First-principles data

Crystal, Case, Method, Remark, Contribution of the assigned motion to the band [%]
"(2×2)-O/Ir(111), 0.25 ML in fcc hollow sites", "band of the bend of CH bonded to two C and Pt (mixed with the bend of CH bonded to two C, Ir and Pt; the 2nd highest in wavenumber of 6 such; one mode per cell) at the reacting site after the step Pt(MeCp)Me3 → C9H15Pt* + H* (Pt(MeCp)Me3 dissociates at a C-H bond of the ring's methyl), computational cell 1.0 nm² in area", r2SCAN+rVV10, the product may have lower forms, 62
(0001) surface of β-Si3N4 bearing 6.0 NH2 and 6.0 NH per square nanometer, "band of the rock of NH2 bonded to two Si (one mode per cell) at the reacting site after the step N-H* + MoCl5 → N-MoCl4* + HCl, computational cell 1.5 nm² in area", r2SCAN+rVV10, "other bonds also changed, which the equation doesn't show; the product may have lower forms; less sure, as it couples to atoms that were held", 79
"(001) face of germanium (2×1 structure, rest of the surface covered with H)", "band of the rock of BH2 bonded to two Ge (mixed with the twist of BH2 bonded to two Ge; one mode per cell) at the reacting site after the step B2H6(g) → BH3* + BH3(g) (at the two atoms of one dimer (bare Ge and bare Ge)), computational cell 2.6 nm² in area", r2SCAN+rVV10, the product may have lower forms, 64
α-cristobalite SiO2(101) surface with 4.9 single silanol groups per nm², "band of the antisymmetric Hf-Cl stretch of Cl bonded to Hf (mixed with the skeletal bend at Hf bonded to two Cl and three O; 2 modes per cell) at the reacting site after the step O-HfCl3* + iPrOH → O-HfCl2(OiPr)* + HCl (earlier: HfCl4 binds at O-H and loses Cl as HCl), computational cell 1.6 nm² in area", r2SCAN+rVV10, "the product may have lower forms; less sure, as it couples to atoms that were held", 49
clean Ru(0001) surface, "band of the skeletal bend at W bonded to five F and three Ru (mixed with the Ru-F stretch of F bonded to Ru and W; the lower in wavenumber of 2 such; one mode per cell) at the reacting site before the step WF5* → WF4* + F* (earlier: WF6 dissociates at its bond to F), computational cell 1.0 nm² in area", r2SCAN+rVV10, -, 41
clean Si(001)-2×1, "band of the rock of SnH2 bonded to Ge (mixed with the torsion of SnH2 bonded to Ge; one mode per cell) at the reacting site after the step SnH4(g) → SnH3* + H* (at neighbouring atoms of two dimers in one row (bare Si and bare Ge)), 2.4 nm² cell", r2SCAN+rVV10, the product may have lower forms, 65
bare monoclinic HfO2(-111), "band of the rock of CH3 bonded to Si (mixed with the antisymmetric Si-C stretch of CH3 bonded to Si; the 3rd highest in wavenumber of 3 such; one mode per cell) at the reacting site after the step SiMe2(NMe2)2 → SiMe2(NMe2)* + NMe2*, 1.3 nm² cell", r2SCAN+rVV10, the product may have lower forms, 57